Computed values

With r2SCAN meta-GGA, we obtain for Ba3NaSbO6 (R-3c) a clamped-ion dielectric permittivity ε(∞) of 3.66, a lattice contribution to the static dielectric constant of 10.3, a refr. index of 1.91, a double refraction of 0.043, a normal-incidence reflectance below the band gap of 0.098 and an electronic contribution to the polarizability of 20.5 Å³ per formula unit.

With r2SCAN meta-GGA, we obtain for CaSrN4 (C2) a first moment of the normalized strontium partial phonon density of states of 135 1/cm, a first moment of the normalized calcium partial phonon density of states of 180 1/cm and a first moment of the normalized nitrogen partial phonon density of states of 472 1/cm.

With r2SCAN meta-GGA, we obtain for AgScS2 (P-3m1) (remark: without LO-TO splitting) an ω_max(Γ) of 321 1/cm.

Calculations on holes in Ca2OTe (P4/nmm) with r2SCAN with spin–orbit coupling yield a Seebeck coefficient α for a doping density of 1e+18/cm³ at 900 K of 678 μV K⁻¹, a Seebeck coefficient α for a doping density of 1e+19/cm³ at 900 K of 480 μV K⁻¹, a Seebeck coefficient α for a doping density of 1e+20/cm³ at 900 K of 284 μV K⁻¹ and a Seebeck coefficient α for a doping density of 1e+21/cm³ at 900 K of 111 μV K⁻¹.